DFT results

r²SCAN+rVV10 predicts that polar o-HfO2 with 6.25% of the cations replaced by Ca and 3.12% of the O sites left vacant as compensation ((001) film at 0% biaxial strain, one quasi-random Hf30Ca2O62 cell) has a mean Born effective charge of Ca of 2.54 e, a mean Born effective charge of Hf of 5.14 e and a mean Born effective charge of O of -2.57 e.
r²SCAN+rVV10 gives t-ZrO2:Ca (P42/nmc) with 3.12% Ca on the cation sublattice and 1.56% charge-compensating V_O on the O sublattice (clamped to the polar phase's (001) plane at -1% biaxial strain, in its own lowest orientation, one quasi-random Zr31CaO63 cell) a mean Born effective charge of Ca of 2.55 e, a mean Born effective charge of Zr of 5.42 e and a mean Born effective charge of O of -2.71 e.
r²SCAN+rVV10 predicts that t-Hf0.5Zr0.5O2:Ca (P42/nmc) with 3.12% Ca on the cation sublattice and 1.56% charge-compensating V_O on the O sublattice (clamped to the polar phase's (111) plane at +1% biaxial strain, in its own lowest orientation, one quasi-random Zr16Hf15CaO63 cell) has a mean Born effective charge of Ca of 2.53 e, a mean Born effective charge of Hf of 5.23 e, a mean Born effective charge of Zr of 5.37 e and a mean Born effective charge of O of -2.65 e.
r²SCAN+rVV10 predicts that polar o-HfO2 with 3.12% of the cations replaced by Ca and 1.56% of the O sites left vacant as compensation ((001) film at +2% biaxial strain, one quasi-random Hf31CaO63 cell) has a mean Born effective charge of Ca of 2.53 e, a mean Born effective charge of Hf of 5.16 e and a mean Born effective charge of O of -2.58 e.
r²SCAN+rVV10 predicts that polar Pca2₁ ZrO2 with cation-site fractions of 6.25% Ca and 6.25% W (stress-free, one quasi-random Zr28Ca2W2O64 cell) has a mean Born effective charge of Ca of 2.58 e, a mean Born effective charge of Zr of 5.40 e, a mean Born effective charge of W of 6.73 e and a mean Born effective charge of O of -2.65 e.
r²SCAN+rVV10 predicts that polar orthorhombic (Pca21) ZrO2 with Ca on 3.12% of the cation sites and Mo on 3.12% of the cation sites (stress-free, one quasi-random Zr30CaMoO64 cell) has a mean Born effective charge of Ca of 2.60 e, a mean Born effective charge of Zr of 5.39 e, a mean Born effective charge of Mo of 6.47 e and a mean Born effective charge of O of -2.67 e.
r²SCAN+rVV10 predicts that t-ZrO2:Ca (P42/nmc) with 6.25% Ca on the cation sublattice and 3.12% charge-compensating V_O on the O sublattice (clamped to the polar phase's (111) plane at +2% biaxial strain, in its own lowest orientation, one quasi-random Zr30Ca2O62 cell) (remark: the tetragonal cell is distorted, and is tetragonal only on average) has a mean Born effective charge of Ca of 2.52 e, a mean Born effective charge of Zr of 5.34 e and a mean Born effective charge of O of -2.66 e.
r²SCAN+rVV10 gives polar o-HfO2 with 3.12% of the cations replaced by Ca and 1.56% of the O sites left vacant as compensation (stress-free, one quasi-random Hf31CaO63 cell) a mean Born effective charge of Ca of 2.55 e, a mean Born effective charge of Hf of 5.17 e and a mean Born effective charge of O of -2.58 e.
r²SCAN+rVV10 gives Ca-substituted m-phase Hf0.5Zr0.5O2 (P21/c) with a Ca cation fraction of 6.25% and a compensating O-vacancy fraction of 3.12% (clamped to the polar phase's (001) plane at 0% biaxial strain, in its own lowest orientation, one quasi-random Hf15Zr15Ca2O62 cell) a mean Born effective charge of Ca of 2.56 e, a mean Born effective charge of Hf of 5.12 e, a mean Born effective charge of Zr of 5.19 e and a mean Born effective charge of O of -2.58 e.